DFT results

Formula & Space group & System & Functional & Computed band gap [eV] & experiment \\
\hline
rhombohedral Bi$_2$Al$_5$AsSb$_2$ & R3m, No. 160 & - & GW (G₀W₀@HSE06) & 0.80 & - \\
LaAu4Sn & P6/mmm & - & DFT (LDA) & 0.00 & - \\
tetragonal Cs$_2$O & P4$_2$/mnm, No. 136 & - & N12 & 0.24 & Cs2O (R-3m): band gap = 2.0 eV (n-type) \\
Hg3ZnSTe3 & R3m & +1.2% biaxial strain in the (11-20) plane & DFT-HSE06 & 0.44 & - \\